Calculated properties

With LDA, we obtain for a (001) superlattice of anatase TiO2 and GeO2 (5 and 1 cation planes in turn, stress-free, space group I-4m2, the ideal anatase cell's axes a ≤ b, single domain at 0 K and fixed strain) (remark: the same calculation in r2SCAN+rVV10 missed its lab check) a mean static permittivity of 31.5, a static permittivity normal to the layers of 19.8, a static permittivity along a of 37.4, a static permittivity along b of 37.4 and a static permittivity along c of 19.8. Calculations on the surface reaction H2O* → OH* + H* over Ir(211) in the presence of 1.6 adsorbed acac groups per nm² (1.82 nm² cell, acac: acetylacetonate) with r²SCAN+rVV10//rev-vdW-DF2 (remark: the same calculation in rev-vdW-DF2 missed its lab check on clean surfaces' barriers; the layer has a lower arrangement that the search missed; counts from the reactant's rearranged layer; the top may be too high, as its layer is in a higher form than the reactant's; the search may have missed a lower arrangement of the layer) yield a reverse activation barrier from the separately adsorbed products of 1.41 eV. With rev-vdW-DF2, we obtain for RuO4 adsorbed on Al/Ru-terminated RuAl(110) (remark: this method missed its lab check) an adsorption energy (negative if bound) of -6.36 eV and a formation energy (against Ru(s), H2O(g) and H2(g)) of 0.05 eV. With r²SCAN + T-matrix, we obtain for Ga on Sn's site in rutile SnO2 (P42/mnm) (charge -1) (remark: not checked against measurements; the defect's scattering is probably a little low; a charged defect's resonance can depend on the cell's size) a lowest resonant phonon-scattering frequency (sharp or broad, from the scattering phase shifts) of 4.2 THz. With r²SCAN ΔSCF on r²SCAN+rVV10 geometries, we obtain for an O atom (in AlClHO; bonded to H and Al; accepting an H bond from O) of the adsorbed product of the step O-AlMeCl* + H2O → O-AlCl(OH)* + CH4 (earlier: AlMe2Cl monomer binds at O-H and loses Me as CH4) on hexagonal La2O3(0001) hydroxylated to 10.0 OH groups/nm² (adsorbed at an areal density of 0.83/nm²) (remark: its lab check passed, but had no case like this; one of several forms of this termination; the surface is metastable, as it has a lower form; the substrate's O line converged slowly; the product may have lower forms; a little less sure, as it converged slowly) a core-level O 1s binding-energy shift (relative to the substrate's own line) of 3.53 eV and a final-state (screening) part of the O 1s shift (relative to the substrate's own line) of 2.38 eV. Calculations on MoOCl3 on NH/Mo(110) at a precoverage of 10.7 NH/nm² (lateral cell area: 1.12 nm²) with rev-vdW-DF2 (remark: this method missed its lab check on clean surfaces; the layer rearranges into a higher form than its reference, and a lower one may exist; it may split as it lands; an adsorbed state may be short-lived) yield a change in adsorption energy from the clean surface (positive if weaker) of 2.50 eV. With r2SCAN, we obtain for the 90 O atoms in amorphous GaZnO_x (Ga/Zn = 1/1) (no defects, quench #3) (remark: not checked against measurements; a learned potential made the glass) a mean initial-state O 1s binding-energy shift (of the 31 bonded to 2 Ga and 1 Zn, relative to the mean of all) of -0.09 eV, a mean initial-state O 1s binding-energy shift (of the 11 bonded to 2 Ga and 2 Zn, relative to the mean of all) of 0.31 eV, a mean initial-state O 1s binding-energy shift (of the 8 bonded to 3 Ga, relative to the mean of all) of 0.51 eV, a mean initial-state O 1s binding-energy shift (of the 4 bonded to 3 Ga and 1 Zn, relative to the mean of all) of 0.49 eV, a mean initial-state O 1s binding-energy shift (of the 22 bonded to 1 Ga and 2 Zn, relative to the mean of all) of -0.35 eV and a mean initial-state O 1s binding-energy shift (of the 10 bonded to 1 Ga and 3 Zn, relative to the mean of all) of 0.22 eV. With ωB97M-V/SMD//B3LYP-D4, we obtain for hydrolysis of the Si–N bond in the silicon nitride cluster model SiF3-NHSiH3 by water in aqueous solution (associative path, 1 extra explicit water, pure water) (remark: this method missed its lab check; the change with temperature is unreliable; ωB97M-V's Si-N barriers are far below those from measured etch rates) a Gibbs energy barrier at 80 °C (largest rise from the reactants or any minimum reached first) of 66.5 kJ/mol, a log10 of the Eyring rate per bond in s⁻¹ (80 °C, in pure water) of 3.0, a Gibbs energy barrier at 160 °C (largest rise from the reactants or any minimum reached first) of 80.5 kJ/mol and a log10 of the Eyring rate per bond in s⁻¹ (160 °C, in pure water) of 3.3. Calculations on an O atom (neighbours Zn at 1.95 Å (which has 4 O), In at 2.10 Å (6 O), In at 2.12 Å (6 O), Zn at 2.34 Å (5 O)) in amorphous InZnO_x (In/Zn = 1/1) (quenched sample no. 5, free of defects, convolved with a 1 eV broadening function, energies calibrated on the observed peak of ZnO) with r²SCAN with a full core hole (remark: not checked against measurements; a learned potential made the glass) yield a peak cross-section of the O K-edge absorption (1st of 4 peaks) of 1.08 Mb, a peak cross-section of the O K-edge absorption (2nd of 4 peaks) of 0.78 Mb, a peak cross-section of the O K-edge absorption (3rd of 4 peaks) of 0.69 Mb and a peak cross-section of the O K-edge absorption (4th of 4 peaks) of 0.30 Mb. With PBEsol, we obtain for an ordered alloy with B substituting for 1 of 4 Al atoms in AlN (aluminum nitride) (P63mc) (wurtzite structure, neutral Al3BN4 cell of symmetry Cm, B fills whole (0001) planes, in tension along [0001], other stresses relaxed) (remark: not checked against measurements; the cell distorts with no load, and only one orientation of that was followed; B has broken a bond, so the cell is no longer wurtzite; earlier instabilities weren't tested) an ideal tensile strength (first peak of the true stress) of 52.4 GPa, an engineering tensile strain at the peak stress of 17.5 % and a change in the ideal tensile strength from the pure host's of 27.6 %. Calculations on Si3Ge:Sb (P-4m2, [Sb] = 1.9×10²⁰ cm⁻³, 1.56% of Ge sites) (ordered alloy, periodically repeated neutral dopants, lattice constants fixed at the undoped r2SCAN values, no SOC) with TASK on r²SCAN geometries (remark: not checked against measurements) yield a shift of the valence band edge on doping (aligned at the host's cores) of -0.010 eV, a spectral weight kept by the valence band edge of 99 %, a share of the valence band edge on Sb of 0.5 %, a shift of the conduction band edge on doping (aligned at the host's cores) of -0.052 eV, a spectral weight kept by the conduction band edge of 99 % and a share of the conduction band edge on Sb of 2.1 %. With PBEsol on r²SCAN+rVV10 geometries, we obtain for perovskite-type BaZrO3 with 2 Nd and 1 vacancy, both on the Ba sublattice, per 8 formula units (lowest-energy arrangement found, fully relaxed cell, space group Pmm2, pseudocubic a ≤ b ≤ c) (remark: not checked against measurements) a mean Born effective charge of Nd along a of 3.97 e, a mean Born effective charge of Nd along b of 3.97 e, a mean Born effective charge of Nd along c of 3.95 e, a mean Born effective charge of Ba along a of 2.67 e, a mean Born effective charge of Ba along b of 2.73 e and a mean Born effective charge of Ba along c of 2.76 e.